V6SnGe in Pm-3, #200 by HSE06 hybrid DFT => density of states within about 0.4 eV of the Fermi level 0.891 states/eV per atom
ZrCo3Ni3Ge6 in P31m, #157, neutral cobalt vacancy, 39 atoms/cell by DFT-LDA => density of states within about 0.4 eV of the Fermi level 0.701 states/eV per atom
IrPt6Pd in P4/mmm, #123 by optB88-vdW => density of states within about 0.4 eV of the Fermi level 1.482 states/eV per atom
CaPd2GeSi in P4/nmm, neutral Si vacancy, 40-atom cell by r2SCAN+SOC => density of states within about 0.4 eV of the Fermi level 0.432 states/eV per atom
Ti3Co2Ga3 in P31m by vdW-DF2 => density of states within about 0.4 eV of the Fermi level 0.613 states/eV per atom
Nb5WC3 in P3m1, #156, tungsten-site tantalum, 1 out of 4 by vdW-DF => density of states within about 0.4 eV of the Fermi level 0.461 states/eV per atom
Y2Ir4CoSi3 in P-4m2, #115, iridium-site silver (site 1 of 3), 1 out of 16 by r2SCAN meta-GGA => density of states within about 0.4 eV of the Fermi level 0.488 states/eV per atom, spin polarisation near the Fermi level -0.17 %, net spin moment of the cell 7.887 μB, largest spin moment on one atom 2.025 μB
CeIrAlH2 in P63/mmc, #194, neutral antisite cerium on the aluminum sublattice, 30 atoms/cell by HSE03 => density of states within about 0.4 eV of the Fermi level 0.396 states/eV per atom, spin polarisation near the Fermi level 8.45 %, largest spin moment on one atom 0.936 μB
ZrInSn in Cmcm by DFT (PBEsol) => density of states within about 0.4 eV of the Fermi level 0.482 states/eV per atom
CoWP2 in P63/mmc, #194 by r2SCAN meta-GGA => density of states within about 0.4 eV of the Fermi level 0.388 states/eV per atom
La6SnGe in P4/mmm, #123, neutral germanium vacancy, 32 atoms/cell by DFT (PBEsol) => density of states within about 0.4 eV of the Fermi level 1.213 states/eV per atom
CrIr3 in Pm-3m, #221, chromium-site silicon, 1 out of 8 by r2SCAN+rVV10 => density of states within about 0.4 eV of the Fermi level 0.680 states/eV per atom, spin polarisation near the Fermi level 31.83 %, largest spin moment on one atom 2.462 μB
W2RhAl5 in P4/mmm, neutral Al-on-Rh antisite, 32-atom cell by HSE06 hybrid DFT => density of states within about 0.4 eV of the Fermi level 0.322 states/eV per atom
V3Pd2 in I4/mmm, Ta substituting for V (13-fold site), 1 in 15 by HSE06 hybrid DFT => density of states within about 0.4 eV of the Fermi level 0.595 states/eV per atom
Ta12MoW5 in P-1, #2, near configuration by DFT (PBEsol) => density of states within about 0.4 eV of the Fermi level 0.908 states/eV per atom, interaction energy of the pair (negative for attraction) 0.003 eV
Y3ZrAs4 in Cmmm, #65, arsenic-site antimony (next to 4 Y and 2 Zr), 1 out of 16 by r2SCAN+SOC => density of states within about 0.4 eV of the Fermi level 0.254 states/eV per atom
In7N3P3As in Cm, #8 by r2SCAN+SOC => density of states within about 0.4 eV of the Fermi level 0.035 states/eV per atom
B11 TiAu in P4/nmm, #129, titanium-site molybdenum, 1 out of 16 by DFT (PBEsol) => density of states within about 0.4 eV of the Fermi level 0.619 states/eV per atom
Y2Ir3PdGa4 in P-4m2, #115 by r2SCAN+SOC => density of states within about 0.4 eV of the Fermi level 0.514 states/eV per atom
Ti4MnRh3 in P4/mmm, #123 by r2SCAN+SOC (remark: doubtful: the cells may differ in a second way, such as a distortion that only some of them made, so their differences needn't come from the stated change) => density of states within about 0.4 eV of the Fermi level 0.822 states/eV per atom
rock-salt InAs in Fm-3m, neutral Au interstitial, 32-atom cell by DFT (PBEsol) => density of states within about 0.4 eV of the Fermi level 0.476 states/eV per atom
Au3Zn in Pm-3m, #221 by SG4 => density of states within about 0.4 eV of the Fermi level 0.333 states/eV per atom
Y5TeSe5 in P-1, #2, neutral krypton interstitial, 33 atoms/cell by MGGAC => density of states within about 0.4 eV of the Fermi level 0.325 states/eV per atom
YRhAuAg in Pmmm, #47 by HSE06 hybrid DFT (remark: doubtful) => density of states within about 0.4 eV of the Fermi level 0.168 states/eV per atom
V2CoNiSi2 in R-3m, #166, neutral nickel vacancy, 24 atoms/cell by DFT (PBEsol) => density of states within about 0.4 eV of the Fermi level 0.887 states/eV per atom, net spin moment of the cell 0.000 μB, largest spin moment on one atom 0.000 μB
BaPtGe3 in I4mm by DFT (PBEsol) => density of states within about 0.4 eV of the Fermi level 0.333 states/eV per atom
Sc2Zn2Sn in P4/mbm, #127 by mBEEF => density of states within about 0.4 eV of the Fermi level 0.491 states/eV per atom
MgHf3Pd12 in P4/mmm, #123 by DFT (PBEsol) (remark: doubtful) => density of states within about 0.4 eV of the Fermi level 0.401 states/eV per atom
Sn3Ge2 in Cm by vdW-DF3-opt1 => density of states within about 0.4 eV of the Fermi level 0.457 states/eV per atom
ZrTiCu2Si4 in P4mm, #99 by DFT (PBEsol) => density of states within about 0.4 eV of the Fermi level 0.408 states/eV per atom
V5MoFe2 in I4/mmm by r2SCAN+rVV10 => density of states within about 0.4 eV of the Fermi level 0.648 states/eV per atom
Ba5Pd2Bi in Fmmm, #69, neutral barium vacancy (14-fold site), 32 atoms/cell by DFT (PBEsol) (remark: doubtful: the average over energy may be far from the value at the Fermi level itself, and can even change the other way) => density of states within about 0.4 eV of the Fermi level 0.806 states/eV per atom